First-principles data

Task: estimate the transition-state theory on rev-vdW-DF2//r2SCAN+rVV10 (no better than guessing on published processes) result for the initial uptake of Si2H6 with no inhibitor on Si0.5Ge0.5(100)-(2×1), with one H on each dimer atom versus amorphous SiO2 with 4.1 OH per nm² (precursor pressure at the surface 10 Pa) (remark: this method missed its lab check on sticking probabilities; first steps on ideal surfaces, not a film's selectivity; one patch of a glass that a learned potential made; the slab has a lower form; this approach missed its lab check on selectivity).
Answer: log10 of the uptake rate on H-terminated SiGe over that on SiO2 (400 °C) -2.6, log10 of the uptake rate on H-terminated SiGe over that on SiO2 (500 °C) -2.1 and log10 of the uptake rate on H-terminated SiGe over that on SiO2 (600 °C) -1.7